r2SCAN meta-GGA predicts that AgCdAlTe3 (silver cadmium aluminum telluride) (C222) has a ΔEf of -0.5 eV atom⁻¹. r2SCAN meta-GGA gives intermetallic TbTi2Ga4 (I4/mmm) a ΔEf of -0.6 eV atom⁻¹. r2SCAN meta-GGA gives intermetallic Zr5CoIn3 (P63/mcm) a ΔEf of -0.3 eV atom⁻¹. r2SCAN meta-GGA predicts that intermetallic PaIn (P4/mmm) has a ΔEf of -0.1 eV atom⁻¹.